Computed values

ordered MoSe0.25Te1.75 [Pm], -1.6% biaxial strain in the (001) plane by SCAN (remark: doubtful) => electron band mass 0.45 m0
GeSi2N4 [Pm], -3% biaxial strain in the (100) plane by GFN1-xTB (tight binding) => electron band mass 0.80 m0
Au4NBr [P-43m] by DFT-PBEsol => electron band mass 0.48 m0
MgSnGe2N4 [Cm], at 5 GPa by DFT-PBEsol => electron band mass 0.56 m0
HfSi4C5 [R3m] by GFN1-xTB (tight binding) (remark: doubtful) => electron band mass 7.39 m0
Al4SbAs2P [P-42m], on the lattice of Ga4SbAs2P by revPBE => electron band mass 0.17 m0
bismuth aluminum oxide (BiAlO3) [R3m], +3% biaxial strain in the (0001) plane by mBJ => electron band mass 0.40 m0
indium aluminum phosphide (In5AlP6) [Cm], -3% uniaxial strain along [001] by DFT-PBEsol => electron band mass 0.08 m0